DFT results

Calculations on an H atom (neighbours Ga at 1.67 Å (which has 3 O), Ga at 1.90 Å (2 O); nearest O at 2.66 and 2.75 Å) at an O vacancy holding one H (charge 0; as H on metal; the missing O was bonded to 2 Ga and 1 Zn; nearest metals Ga at 2.1 Å, Ga at 2.5 Å, Zn at 2.7 Å, Ga at 3.4 Å and In at 3.4 Å) in low-density amorphous InGaZnO4 (5.24 g/cm³) with HSE06 on r2SCAN geometries (remark: a learned potential made the glass; this form is never the stable one in HSE06) yield a N_s↑ − N_s↓ in the atom's PAW sphere of 0.011 electrons.